First-principles data

When rhombohedral trinickel diselenide is calculated with r2SCAN, the r2SCAN plasma frequency is 3.29 eV, the line resistivity at 8 nm linewidth and 300 K (square cross-section, r2SCAN) is 34.9 μΩ-cm, the phonon-limited resistivity at 77 K from the Ziman formula (r2SCAN) is 2.17 μΩ-cm, the r2SCAN relative temperature coefficient of the electron-phonon resistivity, d(ln ρ)/dT, at 300 K is 0.37 % per K, the τ_Drude (300 K, r2SCAN) is 27.0 fs and the ρ_max/ρ_min over crystal directions is 1.12.